First-principles data

Crystal, Space group, Case, Functional, Result
YInSe2, R3m, -, EV93, electron band mass 0.48 m0
hexagonal Zr₅Pb₃P, #193, "Se_P center, substituted fraction x = 1/4", MS1, mean density of states in a window of roughly ±0.4 eV centred on EF 0.509 states/eV per atom